Crystal & Symmetry & Functional & Result \\
\hline
Ba2ZnSi2 & C2/m & r2SCAN & elastic constant (C11) 58.1 GPa; elastic constant (C12) 26.6 GPa; elastic constant (C13) 20.9 GPa; elastic constant (C22) 66.2 GPa; elastic constant (C23) 12.8 GPa; elastic constant (C33) 83.2 GPa \\
AgCuFeF6 & C2/c & r²SCAN+U & elastic constant (C44) 15.1 GPa; elastic constant (C55) 14.4 GPa; elastic constant (C66) 17.9 GPa; elastic constant (C15) 4.4 GPa; elastic constant (C25) -8.9 GPa; elastic constant (C35) -0.1 GPa \\
tetragonal PtCu₄Au₅ & P4/mmm & r2SCAN & elastic constant (C11) 191 GPa; elastic constant (C12) 151 GPa; elastic constant (C13) 162 GPa; elastic constant (C33) 176 GPa; elastic constant (C44) 69.1 GPa; elastic constant (C66) 43.8 GPa \\
trigonal TiCrGeC & P3̄m1 & r2SCAN & elastic constant (C11) 294 GPa; elastic constant (C12) 93.5 GPa; elastic constant (C13) 94.8 GPa; elastic constant (C33) 275 GPa; elastic constant (C44) 108 GPa; elastic constant (C14) -8.5 GPa \\
monoclinic Bi₅Cu₄S₁₀ & C2/m & r2SCAN & elastic constant (C46) -1.0 GPa \\
monoclinic YInGa₂S₆ & C2/c & r2SCAN & elastic constant (C44) 37.3 GPa; elastic constant (C55) 32.0 GPa; elastic constant (C66) 22.6 GPa; elastic constant (C15) 1.8 GPa; elastic constant (C25) 4.9 GPa; elastic constant (C35) -6.2 GPa \\
monoclinic CaLaCuFeO₆ & Pc & r²SCAN+U & elastic constant (C11) 280 GPa; elastic constant (C12) 120 GPa; elastic constant (C13) 123 GPa; elastic constant (C22) 243 GPa; elastic constant (C23) 97.6 GPa; elastic constant (C33) 285 GPa \\
triclinic TiNb₃(PO₄)₆ & P1 & r²SCAN+U & elastic constant (C44) 38.8 GPa; elastic constant (C55) 36.7 GPa; elastic constant (C66) 47.8 GPa; elastic constant (C14) 13.8 GPa; elastic constant (C15) 4.7 GPa; elastic constant (C16) 0.5 GPa \\
trigonal (NH₄)₂CrF₅·6H₂O & P3̄c1 & r²SCAN+U+rVV10 & elastic constant (C11) 40.4 GPa; elastic constant (C12) 27.6 GPa; elastic constant (C13) 15.3 GPa; elastic constant (C33) 68.8 GPa; elastic constant (C44) 12.0 GPa; elastic constant (C14) -1.1 GPa \\
CsSb(SO4)2 & P212121 & r2SCAN & elastic constant (C44) 13.0 GPa; elastic constant (C55) 14.3 GPa; elastic constant (C66) 15.9 GPa \\
TaNb2C2 & Immm & r2SCAN & elastic constant (C11) 492 GPa; elastic constant (C12) 117 GPa; elastic constant (C13) 136 GPa; elastic constant (C22) 503 GPa; elastic constant (C23) 158 GPa; elastic constant (C33) 396 GPa \\
orthorhombic UCoB₄ & Pbam & r2SCAN & elastic constant (C11) 551 GPa; elastic constant (C12) 81.1 GPa; elastic constant (C13) 99.4 GPa; elastic constant (C22) 547 GPa; elastic constant (C23) 92.7 GPa; elastic constant (C33) 342 GPa \\